HISS run on regular Si-Si bond with added F near the interface of SiO2 on Si(001), 0.2 Å from interface 2 on the amorphous SiO2 side (remark: one site in one model; the passivant doesn't stay bonded at the defect; the same calculation in HSE06 missed its lab check) finished: +1/-1 CTL with respect to the VBM of Si = 0.89 eV
TASK run on Si(110)/SiO2/HfO2 system, Si dangling bond (backed by three Si, a centre of the Pb family) near the interface, 0.9 Å below the upper SiO2/Si(110) interface (interface 1), in the Si (remark: one site in one model; the same calculation in HSE06 failed its lab check) finished: +1/0 CTL with respect to the VBM of Si = 0.13 eV
r²SCAN run on Si4O5N2 on Si(001), Si dangling bond (backed by three Si, a centre of the Pb family) near the interface, 0.9 Å into the Si from interface 1 (remark: one site in one model; one charge is only metastable; the same calculation in HSE06 failed its lab check) finished: 0/-1 CTL with respect to the VBM of Si = 0.83 eV
HISS run on near-interface Si vacancy in HfO2/Si(001), 0.3 Å into the Si from interface 1, the upper (001) face of Si against HfO2, at a site bonded to 2 O + 2 Si (remark: one site in one model; a metastable level in HSE06; includes a wider rearrangement of the stack; not converged with the cell's size; the same calculation in HSE06 missed its lab check) finished: -1/-2 CTL with respect to the VBM of Si = 1.20 eV